Calculated properties

Al2 Ir1 Rh1 (P4/mmm), neutral vacancy on the Ir sublattice, 32-atom simulation cell by r2SCAN meta-GGA → density of states within about 0.4 eV of the Fermi level 0.231 states/eV per atom
Cu2 Se2 Tl1 (I4/mmm), substitutional S impurity at the Se site, 25% S doping by DFT (PBEsol) → density of states within about 0.4 eV of the Fermi level 0.479 states/eV per atom
Al4 Ni3 Pt1 (R3), substitutional Ga impurity at the Al site (next to 6 Al, 6 Ni and 1 Pt), 6.25% Ga doping by PW91 (remark: doubtful) → density of states within about 0.4 eV of the Fermi level 0.260 states/eV per atom
La1 Pd5 Y1 Zn5 (P3m1), neutral vacancy on the Pd sublattice (next to 6 Pd and 2 Zn), 36-atom simulation cell by DFT (PBEsol) → density of states within about 0.4 eV of the Fermi level 0.436 states/eV per atom
rocksalt TiN, neutral vacancy on the Ti sublattice, 32-atom simulation cell by LAK → density of states within about 0.4 eV of the Fermi level 0.407 states/eV per atom
Co1 Ge1 Ni1 Si1 (Pmn21), neutral Si antisite on the Ge site, 32-atom simulation cell by DFT (PBE) → density of states within about 0.4 eV of the Fermi level 0.373 states/eV per atom
Nb4RuAlC2 (P-3m1), B substituting for C (site 1 of 3), 25% B by DFT (PBEsol) (remark: doubtful: the average over energy may be far from the value at the Fermi level itself, and can even change the other way) → density of states within about 0.4 eV of the Fermi level 0.487 states/eV per atom
carrollite (CuCo2S4) by DFT (PBEsol) → density of states within about 0.4 eV of the Fermi level 0.490 states/eV per atom
N5 Ti4 Zr1 (Immm), substitutional O impurity at the N site (site 1 of 3), 20% O doping by r2SCAN meta-GGA → density of states within about 0.4 eV of the Fermi level 0.477 states/eV per atom
Ga2 Li1 Ni1 (Fm-3m), substitutional Cu impurity at the Ni site, 1 in every 8 substituted by DFT (PBEsol) → density of states within about 0.4 eV of the Fermi level 0.255 states/eV per atom
Nb1 Se2 Te2 W1 (P3m1) by PBE+D3(BJ) → density of states within about 0.4 eV of the Fermi level 0.454 states/eV per atom
Heusler NbRu2Al, neutral vacancy on the Al sublattice, 32-atom simulation cell by DFT (PBE) → density of states within about 0.4 eV of the Fermi level 0.367 states/eV per atom